[r²SCAN] luzonite-type Ga3AlAs4, Al-site Fe, chemically ordered alloy: distance from the Fe atom to its nearest neighbour, As (charge 0) = 2.42 Å, displacement of the Fe atom from the lattice site (charge 0) = 0.00 Å, distance from the Fe atom to its nearest neighbour, As (charge -1) = 2.42 Å, displacement of the Fe atom from the lattice site (charge -1) = 0.00 Å